According to r2SCAN meta-GGA, TiCu6Zn (C2/m, monoclinic) has an interband ε2 (3 eV) of 17 and an interband ε2 (5 eV) of 6.6. At the r2SCAN meta-GGA level, NbFe2B4 (Immm, orthorhombic) shows an interband ε2 (3 eV) of 15 and an interband ε2 (5 eV) of 11. According to r2SCAN meta-GGA, BaCu2Zn3 (Cmcm, orthorhombic) has an interband ε2 (0.5 eV) of 106, an interband ε2 (0.75 eV) of 80, an interband ε2 (1 eV) of 41, an interband ε2 (1.25 eV) of 26, an interband ε2 (1.5 eV) of 19 and an interband ε2 (2 eV) of 13. According to r2SCAN meta-GGA, SmFeSi (P4/nmm, tetragonal) has an interband ε2 (0.5 eV) of 73, an interband ε2 (0.75 eV) of 36, an interband ε2 (1 eV) of 25, an interband ε2 (1.25 eV) of 22, an interband ε2 (1.5 eV) of 19 and an interband ε2 (2 eV) of 14. At the r2SCAN meta-GGA level, V2FeB2 (P4/mbm, tetragonal) shows an interband ε2 (0.5 eV) of 66, an interband ε2 (0.75 eV) of 47, an interband ε2 (1 eV) of 40, an interband ε2 (1.25 eV) of 36, an interband ε2 (1.5 eV) of 32 and an interband ε2 (2 eV) of 23. According to r2SCAN meta-GGA, hR24-WB3 has an interband ε2 (3 eV) of 19 and an interband ε2 (5 eV) of 11. According to r2SCAN meta-GGA, Ir5In2Sn5 (I4mm) has an interband ε2 (3 eV) of 14 and an interband ε2 (5 eV) of 13. According to r2SCAN meta-GGA, Ag7Ga3 (C2/m, monoclinic) has an interband ε2 (0.5 eV) of 112, an interband ε2 (0.75 eV) of 57, an interband ε2 (1 eV) of 40, an interband ε2 (1.25 eV) of 28, an interband ε2 (1.5 eV) of 22 and an interband ε2 (2 eV) of 12. At the r2SCAN meta-GGA level, LaPd2Au10 (Fmmm, orthorhombic) shows an interband ε2 (3 eV) of 11 and an interband ε2 (5 eV) of 5.5. According to r2SCAN meta-GGA, CaIr2GaAs (P4/nmm, tetragonal) has an interband ε2 (0.5 eV) of 55, an interband ε2 (0.75 eV) of 43, an interband ε2 (1 eV) of 23, an interband ε2 (1.25 eV) of 19, an interband ε2 (1.5 eV) of 18 and an interband ε2 (2 eV) of 14. At the r2SCAN meta-GGA level, FeCoAlB2 (Amm2) shows an interband ε2 (3 eV) of 12 and an interband ε2 (5 eV) of 11. At the r2SCAN meta-GGA level, CaCo2B2 (Fddd, orthorhombic) shows an interband ε2 (3 eV) of 10 and an interband ε2 (5 eV) of 6.0. According to r2SCAN meta-GGA, ErNiGa4 (Cmcm, orthorhombic) has an interband ε2 (3 eV) of 19 and an interband ε2 (5 eV) of 7.9. At the r2SCAN+rVV10 level, AgScSnSe4 (Imma, orthorhombic) shows an interband ε2 (0.5 eV) of 3.5, an interband ε2 (0.75 eV) of 2.9, an interband ε2 (1 eV) of 2.4, an interband ε2 (1.25 eV) of 2.6, an interband ε2 (1.5 eV) of 3.5 and an interband ε2 (2 eV) of 3.9. At the r2SCAN meta-GGA level, Ti4PdCu (P4/mmm, tetragonal) shows an interband ε2 (3 eV) of 12 and an interband ε2 (5 eV) of 7.7. At the r2SCAN meta-GGA level, FeZn13 (C2/m) shows an interband ε2 (3 eV) of 22 and an interband ε2 (5 eV) of 3.9. At the r2SCAN meta-GGA level, Mg3AgIn4 (C2/m, monoclinic) shows an interband ε2 (0.5 eV) of 138, an interband ε2 (0.75 eV) of 87, an interband ε2 (1 eV) of 56, an interband ε2 (1.25 eV) of 38, an interband ε2 (1.5 eV) of 34 and an interband ε2 (2 eV) of 17. According to r2SCAN meta-GGA, Cr2MnSnN (P4/mmm) has an interband ε2 (3 eV) of 12 and an interband ε2 (5 eV) of 7.8. At the r2SCAN meta-GGA level, La2Cu3Ga5 (P-4m2) shows an interband ε2 (0.5 eV) of 68, an interband ε2 (0.75 eV) of 30, an interband ε2 (1 eV) of 20, an interband ε2 (1.25 eV) of 18, an interband ε2 (1.5 eV) of 17 and an interband ε2 (2 eV) of 19. At the r2SCAN meta-GGA level, ScMo2Al (P4mm, tetragonal) shows an interband ε2 (3 eV) of 20 and an interband ε2 (5 eV) of 13. At the r2SCAN meta-GGA level, InGa2Sn3 (Pn-3m) shows an interband ε2 (0.5 eV) of 126, an interband ε2 (0.75 eV) of 71, an interband ε2 (1 eV) of 43, an interband ε2 (1.25 eV) of 32, an interband ε2 (1.5 eV) of 26 and an interband ε2 (2 eV) of 19. According to r2SCAN meta-GGA, FeNi3Al4 (P4/mmm, tetragonal) has an interband ε2 (0.5 eV) of 88, an interband ε2 (0.75 eV) of 41, an interband ε2 (1 eV) of 28, an interband ε2 (1.25 eV) of 18, an interband ε2 (1.5 eV) of 14 and an interband ε2 (2 eV) of 11. At the r2SCAN meta-GGA level, Rh6GaAl5 (Cmmm) shows an interband ε2 (0.5 eV) of 13, an interband ε2 (0.75 eV) of 21, an interband ε2 (1 eV) of 20, an interband ε2 (1.25 eV) of 19, an interband ε2 (1.5 eV) of 17 and an interband ε2 (2 eV) of 13. At the r2SCAN meta-GGA level, La2Pt3CuGe4 (P-4m2, tetragonal) shows an interband ε2 (3 eV) of 9.4 and an interband ε2 (5 eV) of 7.8.